Computed values

hexagonal Hf(101̄0)/enargite Cu₃AsS₄(110) / r2SCAN+rVV10 with HSE06 band edges (remark: this method failed a lab check: a barrier's change between two metals on one substrate) / n-type SBH 0.254 eV / p-type SBH 0.716 eV
fcc Pd(110)/γ-AgI(110) / r2SCAN+rVV10 with HSE06 band edges (remark: this method failed a lab check: a barrier's change between two metals on one substrate) / n-type SBH 2.19 eV / p-type SBH 0.0815 eV
hexagonal TaS₂(0001)/α-BiTaO₄(010) / r2SCAN+rVV10 with HSE06 band edges (remark: this method failed a lab check: a barrier's change between two metals on one substrate) / n-type SBH 3.59 eV / p-type SBH 0.624 eV
fcc Al(111)/orthorhombic CaH₂(100) / r2SCAN+rVV10 with HSE06 band edges (remark: this method failed a lab check: a barrier's change between two metals on one substrate) / n-type SBH 1.11 eV / p-type SBH 3.02 eV
monolayer arsenene on a Hf(0001) electrode / r2SCAN+rVV10 with HSE06 band edges (remark: the sheet didn't stay whole; this method failed a lab check: a barrier's change between two contacts, against spectra) / n-type SBH 1.18 eV / p-type SBH 0.924 eV
fcc Al(100)/rhombohedral Ca₂PI(101̄4), lattice match 4 / r2SCAN+rVV10 with HSE06 band edges (remark: this method failed a lab check: a barrier's change between two metals on one substrate) / n-type SBH 1.01 eV / p-type SBH 1.32 eV
P63/mmc Ti2AlC(0001) on F-43m CdS(111)A / r2SCAN+rVV10 with HSE06 band edges (remark: this method failed a lab check: a barrier's change between two metals on one substrate) / n-type SBH -0.187 eV / p-type SBH 2.30 eV
hexagonal Hf(101̄0)/trirutile MgTa₂O₆(101) / r2SCAN+rVV10 with HSE06 band edges (remark: this method failed a lab check: a barrier's change between two metals on one substrate) / n-type SBH 0.412 eV / p-type SBH 4.03 eV
cubic Ni₃Ge(100)/cubic SrTiO₃(100) / r2SCAN+rVV10 with HSE06 band edges (remark: this method failed a lab check: a barrier's change between two metals on one substrate) / n-type SBH 0.432 eV / p-type SBH 2.90 eV
FeGe on Ga2AsSb(001) / r2SCAN with HSE06 band edges (remark: this method failed a lab check: a barrier's change between two contacts on one III–V crystal; this method failed a lab check: a barrier's change between two nitrides or other such compounds on Si or Ge) / n-type SBH 0.213 eV / p-type SBH 0.199 eV
P42/mnm RuO2(100) on P63/mmc Zr2N2S(0001) / r2SCAN+rVV10 with HSE06 band edges (remark: this method failed a lab check: a barrier's change between two metals on one substrate) / n-type SBH 0.809 eV / p-type SBH 0.622 eV
amorphous LaNbO4 on 4H-SiC / r2SCAN with hybrid band edges (remark: a learned potential made the glass; this method failed a lab check: barrier for electrons) / electron injection barrier -0.123 eV
orthorhombic LaRh(001)/post-perovskite CaPtO₃(010) / r2SCAN+rVV10 with HSE06 band edges (remark: this method failed a lab check: a barrier's change between two metals on one substrate) / n-type SBH 0.599 eV / p-type SBH 2.51 eV
Au(111)/YVO₄(100) stack / r2SCAN+rVV10 with HSE06 band edges / n-type SBH 0.750 eV
amorphous CaO gate dielectric on GaN / r2SCAN with hybrid band edges (remark: a learned potential made the glass; this method failed a lab check: barrier for electrons) / electron injection barrier 1.03 eV; vs expt.: the interface of GaN with CaO: conduction band offset 2.5 eV (CaO's edge is the higher, film, XPS)
In(101)/baddeleyite-type ZrO₂(001) stack / r2SCAN+rVV10 with HSE06 band edges / n-type SBH 0.962 eV
Cmcm CaAg(001) on P21/c LaTaO4(100) / r2SCAN+rVV10 with HSE06 band edges (remark: this method failed a lab check: a barrier's change between two metals on one substrate) / n-type SBH 0.293 eV / p-type SBH 4.71 eV
fcc Al(110)/rhombohedral LaAlO₃(101̄4) / r2SCAN+rVV10 with HSE06 band edges (remark: this method failed a lab check: a barrier's change between two metals on one substrate) / n-type SBH 1.37 eV / p-type SBH 3.87 eV
β-W(100)/cubic SrTe(100) / r2SCAN+rVV10 with HSE06 band edges (remark: this method failed a lab check: a barrier's change between two metals on one substrate) / n-type SBH 0.498 eV / p-type SBH 1.70 eV
LaGe on Si(110) / r2SCAN with HSE06 band edges / n-type SBH 0.465 eV / p-type SBH 0.654 eV
Ru(0001)/Sc₂Si₂O₇(111) stack / r2SCAN+rVV10 with HSE06 band edges / n-type SBH 2.50 eV
AlB2-type YbSi₂(112̄1)/palmierite-type Ba₃V₂O₈(011̄5) / r2SCAN+rVV10 with HSE06 band edges (remark: this method failed a lab check: a barrier's change between two metals on one substrate) / n-type SBH 0.573 eV / p-type SBH 4.77 eV
La/Si(110) Schottky junction / r2SCAN with HSE06 band edges / n-type SBH 0.418 eV / p-type SBH 0.701 eV; vs expt.: La on Si: Schottky barrier for electrons 0.4 eV (n-type), Schottky barrier for holes 0.7 eV (p-type)
W(110)/CaF₂(111) stack / r2SCAN+rVV10 with HSE06 band edges / n-type SBH 3.55 eV
Pt(111)/BaO(001) stack / r2SCAN+rVV10 with HSE06 band edges / n-type SBH 2.07 eV
fcc Rh(100)/cubic KMnF₃(100) / r2SCAN+rVV10 with HSE06 band edges (remark: this method failed a lab check: a barrier's change between two metals on one substrate) / n-type SBH 3.47 eV / p-type SBH 1.60 eV
P63/mmc Nd(0001) on P-3m1 La2O2Se(01-11) / r2SCAN+rVV10 with HSE06 band edges (remark: this method failed a lab check: a barrier's change between two metals on one substrate; 4f levels left out) / n-type SBH 0.509 eV / p-type SBH 2.75 eV
YAs/InGaAs₂(110) Schottky junction / r2SCAN with HSE06 band edges (remark: this method failed a lab check: a barrier's change between two contacts on one III–V crystal; this method failed a lab check: a barrier's change between two nitrides or other such compounds on Si or Ge) / n-type SBH 0.147 eV / p-type SBH 0.372 eV
cubic Mo₃Ga(100)/tetragonal Zr₃GeO₈(001) / r2SCAN+rVV10 with HSE06 band edges (remark: this method failed a lab check: a barrier's change between two metals on one substrate) / n-type SBH 1.48 eV / p-type SBH 4.24 eV
fcc Pt(100)/tetragonal BaAl₂Te₄(100) / r2SCAN+rVV10 with HSE06 band edges (remark: this method failed a lab check: a barrier's change between two metals on one substrate) / n-type SBH 0.987 eV / p-type SBH 1.03 eV
Bi/InGaAs₂(001) Schottky junction / r2SCAN with HSE06 band edges (remark: this method failed a lab check: a barrier's change between two contacts on one III–V crystal; this method failed a lab check: a barrier's change between two nitrides or other such compounds on Si or Ge) / n-type SBH -0.0528 eV / p-type SBH 0.572 eV
monolayer PdSe₂ on an As(0001) electrode / r2SCAN+rVV10 with HSE06 band edges (remark: this method failed a lab check: a barrier's change between two contacts, against spectra) / n-type SBH 0.852 eV / p-type SBH 1.39 eV